{"compound": "polar orthorhombic (Pca21) HfO2 with S on 3.12% of the anion sites", "system": "unstrained Hf32O62S2 supercell", "method": "DFT-r2SCAN", "remark": "not checked against measurements", "a lattice parameter [angstrom]": 5.277, "unit-cell dimension along the b axis [angstrom]": 5.068, "c-axis lattice constant [angstrom]": 5.075}
{"compound": "zinc blende AlN with Mg on 25% of the cation sites and W on 8.33% of the cation sites", "system": "stress-free, one quasi-random Al32Mg12W4N48 cell", "method": "DFT (LDA)", "remark": "not checked against measurements", "a lattice parameter [angstrom]": 4.453}
{"compound": "layered hexagonal AlN co-doped with 12.5 cat% Be and 12.5 cat% Zr, held flat", "system": "stress-free, Al36Be6Zr6N48 SQS supercell, one configuration", "method": "r2SCAN+rVV10", "remark": "not checked against measurements", "a lattice parameter [angstrom]": 3.308, "c-axis lattice constant [angstrom]": 4.294}
{"compound": "layered hexagonal (held flat) ZnS with Cd on 8.33% of the cation sites", "system": "stress-free, one quasi-random Zn44Cd4S48 cell", "method": "DFT-PBEsol", "remark": "not checked against measurements", "a lattice parameter [angstrom]": 3.976, "c-axis lattice constant [angstrom]": 5.704}
{"compound": "layered hexagonal AlN co-doped with 8.33 cat% Zn and 8.33 cat% Zr, held flat", "system": "Al40Zn4Zr4N48 SQS supercell, one configuration, coherent with wurtzite (0001) at +3% biaxial strain", "method": "DFT-r2SCAN", "remark": "not checked against measurements", "a lattice parameter [angstrom]": 3.264, "c-axis lattice constant [angstrom]": 4.392}
{"compound": "superlattice built from repeated rutile TiO2/ZrO2 (100) bilayers", "system": "period of 7 + 1 cation planes, relaxed to zero stress, P2, referred to the parent rutile axes", "method": "DFT-PBEsol", "remark": "not checked against measurements; the rutile cell can't hold a distortion that may lower it", "unit cell parameter a [angstrom]": 4.628, "length of lattice vector b [angstrom]": 4.619, "c lattice parameter [angstrom]": 2.991, "V/Z [Å^3]": 31.96, "largest deviation of α, β or γ from 90° [deg]": 0.1}
{"compound": "zinc blende AlN co-doped with 8.33% Sr and 8.33% Sn on the cation sites", "system": "stress-free, Al40Sr4Sn4N48 SQS supercell, one configuration", "method": "DFT (LDA)", "remark": "not checked against measurements", "a lattice parameter [angstrom]": 4.474}
{"compound": "coherent, periodic (001) multilayer of perovskite-phase SrTiO3 and LaScO3", "system": "(1,1) stacking, σ = 0, Pc, pseudocubic setting, a ≤ b", "method": "DFT-PBEsol", "remark": "not checked against measurements", "unit cell parameter a [angstrom]": 3.974, "length of lattice vector b [angstrom]": 3.974, "c lattice parameter [angstrom]": 3.959, "V/Z [Å^3]": 62.51, "average M–X–M angle between connected octahedra [deg]": 156.8, "largest deviation of α, β or γ from 90° [deg]": 0.2}
{"compound": "rs-Al0.67Sc0.33N doped with 2.08 cation% Si and 2.08 anion% C", "system": "stress-free, Al31Sc16SiCN47 SQS supercell, one configuration", "method": "DFT (LDA)", "remark": "not checked against measurements", "a lattice parameter [angstrom]": 4.177}
{"compound": "zincblende Zn0.67Mg0.33O with 4.17% In and 2.08% charge-compensating vacancies on the cation sublattice", "system": "stress-free, Zn29Mg16In2O48 SQS supercell, one configuration", "method": "DFT (LDA)", "remark": "not checked against measurements", "a lattice parameter [angstrom]": 4.519}
{"compound": "zinc blende ZnS with Cd on 4.17% of the cation sites", "system": "stress-free, one quasi-random Zn46Cd2S48 cell", "method": "DFT-PBEsol", "remark": "not checked against measurements", "a lattice parameter [angstrom]": 5.375}
{"compound": "zinc blende GaN co-doped with 16.7% Be and 16.7% Zr on the cation sites", "system": "stress-free, Ga32Be8Zr8N48 SQS supercell, one configuration", "method": "DFT-r2SCAN", "remark": "not checked against measurements", "a lattice parameter [angstrom]": 4.501}